| Crystal | Symmetry | Case | Theory | Remark | Result |
|---|---|---|---|---|---|
| cubic LaAlO3 | Pm-3m | +2% biaxial strain in the (001) plane, other dimensions held | DFT (PBEsol) | - | total energy per atom referenced to zero strain 12.44 meV/atom; mean in-plane normal stress in the tension-positive convention 8.849 GPa |
| Mn2LaGeSi | I4mm, tetragonal | +1% biaxial strain in the (001) plane | DFT (PBEsol) | - | total energy per atom referenced to zero strain 1.839 meV/atom; mean in-plane normal stress in the tension-positive convention 1.867 GPa |
| C2H6Hg | P2_1/c, monoclinic | +2.25% shear strain between [001] and [010] | r2SCAN+D3(BJ)-ATM | - | total energy per atom referenced to zero strain 0.138 meV/atom; σ_shear 0.136 GPa |
| SrSn2Se3 | Immm | -2.4% uniaxial strain along [010] | DFT (PBEsol) | - | total energy per atom referenced to zero strain 7.506 meV/atom; σ (uniaxial, tension positive) -3.650 GPa |
| CoFePI | - | isolated sheet, +1% biaxial strain in its plane | DFT (PBEsol) | doubtful | total energy per atom referenced to zero strain 1.728 meV/atom; mean in-plane 2D stress (positive = tensile) 0.936 N/m |
| Ga2In3BSb6 | P3m1, trigonal | +1% biaxial strain in the (11-20) plane | DFT (PBEsol) | - | total energy per atom referenced to zero strain 1.389 meV/atom; mean in-plane normal stress in the tension-positive convention 0.960 GPa |
| Hg2Cd4SeSTe4 | C222, orthorhombic | +1% biaxial strain in the (001) plane | DFT (PBEsol) | - | total energy per atom referenced to zero strain 0.628 meV/atom; mean in-plane normal stress in the tension-positive convention 0.379 GPa |
| Ga7AlN4P4 | P3m1 | +1.12% shear strain between [0001] and [11-20] | r2SCAN meta-GGA | - | total energy per atom referenced to zero strain 0.351 meV/atom; σ_shear 0.632 GPa |
| AgAlS2 | P3m1 | +0.5% uniaxial strain along [11-20] | AM05 | - | total energy per atom referenced to zero strain 0.134 meV/atom; σ (uniaxial, tension positive) 0.516 GPa |
| AgCu7 | P-6m2, hexagonal | -1.5% biaxial strain in the (10-10) plane | MACE-MPA-0 (machine-learned potential) | - | total energy per atom referenced to zero strain 3.352 meV/atom; mean in-plane normal stress in the tension-positive convention -2.818 GPa |
| tungsten trioxide (WO3) | Pbcn, orthorhombic | -1% biaxial strain in the (001) plane | DFT (PBEsol) | - | total energy per atom referenced to zero strain 0.839 meV/atom; mean in-plane normal stress in the tension-positive convention -1.012 GPa |
| Ti7Ni6 | R-3m | -0.75% biaxial strain in the (0001) plane | PET-OMat-S (machine-learned potential) | - | total energy per atom referenced to zero strain 1.471 meV/atom; mean in-plane normal stress in the tension-positive convention -2.324 GPa |